DFT (PBEsol) run on 2H-CuInO2 [P63/mmc] (remark: doubtful) finished: thermal expansion coefficient along the c axis at 300 K = 2.052 10⁻⁶/K
DFT (PBEsol) run on hexagonal close-packed Mg (remark: doubtful) finished: thermal expansion coefficient along the c axis at 300 K = 28.59 10⁻⁶/K [lab value: linear thermal expansion coefficient 26 10⁻⁶/K (along c, 293 K)]
DFT (PBEsol) run on delafossite CuGaO2 [R-3m] (remark: doubtful) finished: thermal expansion coefficient along the c axis at 300 K = 2.145 10⁻⁶/K